Simulation summary

Q: What does HSE06 give for a (010) slab of CoPt<sub>3</sub>Ni<sub>3</sub> (about 7 Å thick (on the ordered crystal's own axes))?
A: The density of states within about 0.2 eV of the Fermi energy is 0.326 states/eV per atom, the degree of spin polarisation around E<sub>F</sub> is -16.21 % and the largest atomic spin magnetic moment is 2.403 μB.

Q: What does r²SCAN give for the (110) facet of TaWMo<sub>2</sub> (space group P4/mmm, No. 123) (4.5 Å film)?
A: The density of states within about 0.2 eV of the Fermi energy is 1.118 states/eV per atom.